Computed values

amino-functionalized HfO2(001) (monoclinic phase, μ-NH2 coverage 3.8/nm², μ-OH coverage 3.8/nm²), reaction N-H* + HfCl4 → N-HfCl3* + HCl at a full inhibitor layer of aniline (bound by aniline + NH2* → C6H6N* + NH3; 3.8 per nm²), less one molecule per cell,, 1.06 nm² cell, gas at 10 Pa by transition-state theory on rev-vdW-DF2//r²SCAN+rVV10 (remark: not checked against measurements; the slab has a lower form; with estimated vibrations) -> log10 of the net rate per site in s⁻¹, ignoring competing reactions (150 °C) -3.0, log10 of the net rate per site in s⁻¹, ignoring competing reactions (250 °C) -0.1, log10 of the net rate per site in s⁻¹, ignoring competing reactions (350 °C) 0.0